Calculated properties

a short-circuited capacitor of tetragonal P4mm PbZr0.5Ti0.5O3(001) with TiC(001) electrodes (16 cation planes thick, ending in (Zr,Ti)O2 below and PbO above, ordered alloy, rock-salt TiC strained to fit the film, abrupt single-domain model, polarized away from the top interface, planes counted from the interface that the polarization points away from) was studied in r2SCAN+rVV10 (remark: not checked against measurements; the electrode is strained by up to 7.7%), where its cation–anion polar displacement along the film normal in cation plane 7 equals 0.40 Å, its cation–anion polar displacement along the film normal in cation plane 8 equals 0.30 Å, its cation–anion polar displacement along the film normal in cation plane 9 equals 0.40 Å, its cation–anion polar displacement along the film normal in cation plane 10 equals 0.30 Å, its cation–anion polar displacement along the film normal in cation plane 11 equals 0.40 Å and its cation–anion polar displacement along the film normal in cation plane 12 equals 0.30 Å.